Task: estimate the r2SCAN+rVV10 result for oxygen vacancy (V_O) close to the interface between amorphous Al<sub>2</sub>O<sub>3</sub> and amorphous InGaZn<sub>4</sub>O<sub>7</sub> (0.2 Å into the amorphous Al2O3 from interface 1, total charge 0, reaction: the O vacancy + H2 → 2 H on its cations) (remark: one path at one site in one model; not checked against measurements).
Answer: activation energy of the forward reaction 0.62 eV, energy of the transition state relative to the final state 1.41 eV and reaction energy, ΔE -0.79 eV